First-principles data

compound	system	functional	remark	result
SiCl4 adsorbed on bare monoclinic ZrO2(001)	coverage 0.93 per nm², intact	r2SCAN+rVV10	not checked against measurements; the surface is metastable, as it has a lower form; at best metastable, as a reacted form is lower in r2SCAN+rVV10	adsorption energy (negative if bound) -1.77 eV
SiCl₂F₂* on Si-terminated CoSi₂(111)	-	detailed balance with unit sticking on optB88-vdW//rev-vdW-DF2	the same calculation in rev-vdW-DF2 missed its lab check on binding energies	log10(kd/s⁻¹) for desorption at 200 °C 12.2; log10(kd/s⁻¹) for desorption at 300 °C 12.8; log10(kd/s⁻¹) for desorption at 400 °C 13.2